Calculated properties

| formula | space group | functional | refractive index at long wavelengths | electronic permittivity | refractive index at 589 nm | birefringence at long wavelengths | birefringence at 589 nm | Abbe number |
|---|---|---|---|---|---|---|---|---|
| orthorhombic bismuth magnesium fluoride BiMgF5 | Immm, #71 | r²SCAN shifted to the HSE06 gap + spin-orbit coupling | 1.60 | 2.55 | 1.62 | 0.043 | 0.042 | 33 |